DFT (r2SCAN) predicts that Ti<sub>4</sub>Mn<sub>3</sub>Cu (space group P4/mmm, No. 123) has a density of 6.32 g/cm³.
DFT (r2SCAN) gives LaInSn<sub>6</sub> (space group P4/mmm, No. 123) a density of states at the Fermi level with spin-orbit coupling of 0.36 per eV per atom.
DFT (r2SCAN) gives KCu<sub>2</sub>H<sub>3</sub> (space group Cmcm, No. 63) an energy above the convex hull of 44 meV per atom, a cohesive energy E<sub>c</sub> of 2.70 eV per atom and a density of 3.24 g/cm³.
r2SCAN+rVV10 predicts that Y<sub>5</sub>BiTe<sub>4</sub> (space group I4/mmm, No. 139) has a closest Y–Te contact distance of 3.05 Å and a closest Y–Bi contact distance of 3.09 Å.